intermetallic WMo2 in P-3m1 by r²SCAN → unit-cell parameter a 4.471 Å, cell parameter along the c axis 2.737 Å, mass density 13.16 g/cc, mean nearest-neighbour distance 2.735 Å, shortest nearest-neighbor distance 2.734 Å
alpha-quartz germanium dioxide by BLYP → electron effective mass m* 0.41 m_0
La2H5 in I41/amd, neutral H vacancy (12-fold site), 28-atom cell, La-rich by PBEsol → formation energy E_f -0.3 eV
titanium vanadium oxide TiVO4 in P-42_1m by PBEsol → unit-cell parameter a 4.562 Å, cell parameter along the c axis 5.765 Å, mass density 4.507 g/cc, mean nearest-neighbour distance 1.895 Å, shortest nearest-neighbor distance 1.870 Å
Ga2Al2GeO8(001) surface in C2/m, 22.9 Å slab by WC → EA 5.4 eV
InGaNAs(11-20) surface in P3m1, 5.6 Å slab by LDA (remark: doubtful: it includes the strain energy of another functional's geometry) → specific surface energy 0.9 J/m^2
Ge5Si9 in R3m by PBEsol → E_f 0.0 eV per atom
anhydrite-type NaO4Cl(001) surface, 3.6 Å slab by PW91 → theoretical bandgap 5.7 eV